Calculated properties

[r2SCAN+rVV10] clean NiSi(010) surface (indexed in Pnma with b as the shortest axis), surface Si atom (bonded to 4 Ni and Si, and to Si of the adsorbate; 0.2 Å above the adsorbate-free surface's top heavy atom; one of 2 alike) beside reacted SiF2 (split into FSi (on Ni and Si) and F (on Si)), coverage 0.89 × 10¹⁴ cm⁻² (remark: the thin slab distorts; the surface is metastable, as it has a lower form; other products may be lower): minimum bond distance r_min(Si–Ni) = 2.27 Å, length of the longest silicon–nickel bond = 2.48 Å, d(Si–Si) = 2.55 Å, Si–Si(adsorbate) bond length = 2.38 Å